1. CdPdRh2O6 [#65]: DFT (r2SCAN) number of electrons in occupied 2p states per O atom 4.9, occupied O 2p band center relative to the Fermi level -4.02 eV
2. Hf3Pd12Au [#123]: DFT (r2SCAN) number of electrons in occupied 5d states per Hf atom 2.7, occupied Hf 5d band center relative to the Fermi level -3.27 eV, number of electrons in occupied 4d states per Pd atom 9.3, occupied Pd 4d band center relative to the Fermi level -2.98 eV, number of electrons in occupied 5d states per Au atom 9.7, occupied Au 5d band center relative to the Fermi level -3.86 eV
3. LaYMg2Ni8 [#160]: DFT (r2SCAN) number of electrons in occupied 3d states per Ni atom 8.9, occupied Ni 3d band center relative to the Fermi level -1.73 eV
4. CsCl-type YAl: DFT (r2SCAN) number of electrons in occupied 4d states per Y atom 2.2, occupied Y 4d band center relative to the Fermi level -2.19 eV, number of electrons in occupied 3p states per Al atom 2.1, occupied Al 3p band center relative to the Fermi level -2.30 eV
5. NiPt2Cu4 [#1]: DFT (r2SCAN) number of electrons in occupied 3d states per Ni atom 8.9, occupied Ni 3d band center relative to the Fermi level -1.54 eV, number of electrons in occupied 5d states per Pt atom 9.1, occupied Pt 5d band center relative to the Fermi level -3.48 eV, number of electrons in occupied 3d states per Cu atom 9.8, occupied Cu 3d band center relative to the Fermi level -2.64 eV
6. KYTi2O6 [#15]: DFT (r2SCAN) number of electrons in occupied 3p states per K atom 6.0, barycentre of the filled part of the K 3p band referenced to the valence band edge E_v -10.86 eV, number of electrons in occupied 4d states per Y atom 1.2, barycentre of the filled part of the Y 4d band referenced to the valence band edge E_v -2.12 eV, number of electrons in occupied 3d states per Ti atom 2.1, barycentre of the filled part of the Ti 3d band referenced to the valence band edge E_v -2.31 eV
7. Cs2LaPuSe4 [#10]: r2SCAN+rVV10 number of electrons in occupied 5p states per Cs atom 6.0, barycentre of the filled part of the Cs 5p band referenced to the valence band edge E_v -9.01 eV, number of electrons in occupied 5d states per La atom 1.7, number of electrons in occupied 4f states per La atom 0.2, barycentre of the filled part of the La 4f band referenced to the valence band edge E_v -1.66 eV, number of electrons in occupied 6d states per Pu atom 2.0
8. Y2CoRu3Si4 [#115]: DFT (r2SCAN) number of electrons in occupied 3p states per Si atom 2.8, occupied Si 3p band center relative to the Fermi level -3.61 eV
9. AgIn4Ga5 [C2]: DFT (r2SCAN) number of electrons in occupied 4s states per Ga atom 1.2, occupied Ga 4s band center relative to the Fermi level -5.88 eV, number of electrons in occupied 4p states per Ga atom 2.0, occupied Ga 4p band center relative to the Fermi level -3.62 eV
10. GePTe [Pnna]: r2SCAN+rVV10 number of electrons in occupied 5s states per Te atom 1.8, barycentre of the filled part of the Te 5s band referenced to the valence band edge E_v -10.62 eV, number of electrons in occupied 5p states per Te atom 4.2, barycentre of the filled part of the Te 5p band referenced to the valence band edge E_v -2.21 eV
11. Rb3Nb(O2)4 [I-42m]: DFT (r2SCAN) number of electrons in occupied 4p states per Rb atom 6.0, barycentre of the filled part of the Rb 4p band referenced to the valence band edge E_v -9.59 eV, number of electrons in occupied 4d states per Nb atom 2.4, barycentre of the filled part of the Nb 4d band referenced to the valence band edge E_v -3.72 eV, number of electrons in occupied 2p states per O atom 4.5, barycentre of the filled part of the O 2p band referenced to the valence band edge E_v -3.30 eV
12. C6H6O2S [#14]: r2SCAN+rVV10 number of electrons in occupied 2p states per C atom 2.5, barycentre of the filled part of the C 2p band referenced to the valence band edge E_v -5.49 eV, number of electrons in occupied 1s states per H atom 0.6, barycentre of the filled part of the H 1s band referenced to the valence band edge E_v -5.94 eV, number of electrons in occupied 2p states per O atom 4.0, barycentre of the filled part of the O 2p band referenced to the valence band edge E_v -5.64 eV
13. LaAuCd [#189]: DFT (r2SCAN) number of electrons in occupied 4d states per Cd atom 9.9, occupied Cd 4d band center relative to the Fermi level -9.01 eV
14. AmP3O9 [#20]: DFT (r2SCAN) number of electrons in occupied 2p states per O atom 4.8, barycentre of the filled part of the O 2p band referenced to the valence band edge E_v -4.65 eV
15. CeAgPb [P63mc]: DFT (r2SCAN) number of electrons in occupied 5d states per Ce atom 2.1, occupied Ce 5d band center relative to the Fermi level -2.18 eV, number of electrons in occupied 4f states per Ce atom 1.2, occupied Ce 4f band center relative to the Fermi level -0.67 eV, number of electrons in occupied 4d states per Ag atom 9.7, occupied Ag 4d band center relative to the Fermi level -5.14 eV
16. Ca4Nb2O9 [#14]: DFT (r2SCAN) number of electrons in occupied 4d states per Nb atom 2.6, barycentre of the filled part of the Nb 4d band referenced to the valence band edge E_v -3.13 eV, number of electrons in occupied 2p states per O atom 5.1, barycentre of the filled part of the O 2p band referenced to the valence band edge E_v -1.59 eV
17. Tl4V2O7 [#164]: DFT (r2SCAN) number of electrons in occupied 6s states per Tl atom 1.7, barycentre of the filled part of the Tl 6s band referenced to the valence band edge E_v -3.05 eV, number of electrons in occupied 6p states per Tl atom 0.6, barycentre of the filled part of the Tl 6p band referenced to the valence band edge E_v -3.01 eV, number of electrons in occupied 3d states per V atom 3.0, barycentre of the filled part of the V 3d band referenced to the valence band edge E_v -3.55 eV
18. Fe11Ge5 [P4/mmm]: DFT (r2SCAN) number of electrons in occupied 3d states per Fe atom 6.8, occupied Fe 3d band center relative to the Fermi level -2.86 eV, number of electrons in occupied 4s states per Ge atom 1.5, occupied Ge 4s band center relative to the Fermi level -9.78 eV, number of electrons in occupied 4p states per Ge atom 3.2, occupied Ge 4p band center relative to the Fermi level -4.70 eV
19. C14H21N3OS [P-1]: r2SCAN+rVV10 number of electrons in occupied 2p states per N atom 3.7, barycentre of the filled part of the N 2p band referenced to the valence band edge E_v -5.92 eV, number of electrons in occupied 3p states per S atom 4.4, barycentre of the filled part of the S 3p band referenced to the valence band edge E_v -1.07 eV
20. Ba2VO4 [#14]: r2SCAN+U number of electrons in occupied 5p states per Ba atom 5.9, barycentre of the filled part of the Ba 5p band referenced to the valence band edge E_v -13.24 eV, number of electrons in occupied 3d states per V atom 3.1, barycentre of the filled part of the V 3d band referenced to the valence band edge E_v -4.36 eV, number of electrons in occupied 2p states per O atom 5.1, barycentre of the filled part of the O 2p band referenced to the valence band edge E_v -4.33 eV
21. CeEu2Si4 [#71]: DFT (r2SCAN) number of electrons in occupied 4f states per Eu atom 6.8, occupied Eu 4f band center relative to the Fermi level -0.42 eV, number of electrons in occupied 3p states per Si atom 2.8, occupied Si 3p band center relative to the Fermi level -3.36 eV
22. K8AuI3Br4 [#166]: r2SCAN+rVV10 number of electrons in occupied 4p states per Br atom 5.8, barycentre of the filled part of the Br 4p band referenced to the valence band edge E_v -1.59 eV
23. C32H24N2O2 [P-1]: r2SCAN+rVV10 number of electrons in occupied 2p states per N atom 3.6, barycentre of the filled part of the N 2p band referenced to the valence band edge E_v -3.83 eV
24. PtCuZn3Sn2 [#194]: DFT (r2SCAN) number of electrons in occupied 5d states per Pt atom 9.1, occupied Pt 5d band center relative to the Fermi level -4.21 eV, number of electrons in occupied 3d states per Cu atom 9.8, occupied Cu 3d band center relative to the Fermi level -3.90 eV, number of electrons in occupied 3d states per Zn atom 10, occupied Zn 3d band center relative to the Fermi level -8.00 eV
25. EuMo(PO4)2 [#2]: r2SCAN+U number of electrons in occupied 5d states per Eu atom 0.9, occupied Eu 5d band center relative to the Fermi level -5.02 eV, number of electrons in occupied 4f states per Eu atom 6.4, occupied Eu 4f band center relative to the Fermi level -0.84 eV, number of electrons in occupied 4d states per Mo atom 3.9, occupied Mo 4d band center relative to the Fermi level -3.54 eV
26. TiTa2Ir9 [#123]: DFT (r2SCAN) number of electrons in occupied 3d states per Ti atom 2.8, occupied Ti 3d band center relative to the Fermi level -2.69 eV, number of electrons in occupied 5d states per Ta atom 3.9, occupied Ta 5d band center relative to the Fermi level -3.79 eV, number of electrons in occupied 5d states per Ir atom 7.9, occupied Ir 5d band center relative to the Fermi level -3.49 eV
27. Ba2Pd6ZnAs [C2/m]: DFT (r2SCAN) number of electrons in occupied 5p states per Ba atom 6.0, occupied Ba 5p band center relative to the Fermi level -13.48 eV, number of electrons in occupied 4d states per Pd atom 9.5, occupied Pd 4d band center relative to the Fermi level -2.64 eV, number of electrons in occupied 3d states per Zn atom 10, occupied Zn 3d band center relative to the Fermi level -7.03 eV
28. ScPd2 [#62]: DFT (r2SCAN) number of electrons in occupied 3d states per Sc atom 1.7, occupied Sc 3d band center relative to the Fermi level -2.75 eV, number of electrons in occupied 4d states per Pd atom 9.3, occupied Pd 4d band center relative to the Fermi level -3.29 eV
29. K3LuV2O8 [#11]: DFT (r2SCAN) number of electrons in occupied 3d states per V atom 3.0, barycentre of the filled part of the V 3d band referenced to the valence band edge E_v -2.75 eV, number of electrons in occupied 2p states per O atom 4.9, barycentre of the filled part of the O 2p band referenced to the valence band edge E_v -1.65 eV
30. Sc3ZrN3 [#217]: DFT (r2SCAN) number of electrons in occupied 3d states per Sc atom 1.6, occupied Sc 3d band center relative to the Fermi level -3.11 eV, number of electrons in occupied 4d states per Zr atom 2.6, occupied Zr 4d band center relative to the Fermi level -2.74 eV, number of electrons in occupied 2p states per N atom 4.2, occupied N 2p band center relative to the Fermi level -4.32 eV
31. LaYSn6 [#123]: DFT (r2SCAN) number of electrons in occupied 5s states per Sn atom 1.5, occupied Sn 5s band center relative to the Fermi level -7.12 eV, number of electrons in occupied 5p states per Sn atom 2.5, occupied Sn 5p band center relative to the Fermi level -3.04 eV
32. La4IrAsSe2 [#10]: r2SCAN+rVV10 number of electrons in occupied 5d states per La atom 2.0, occupied La 5d band center relative to the Fermi level -2.98 eV, number of electrons in occupied 4f states per La atom 0.2, occupied La 4f band center relative to the Fermi level -2.43 eV, number of electrons in occupied 5d states per Ir atom 8.0, occupied Ir 5d band center relative to the Fermi level -2.70 eV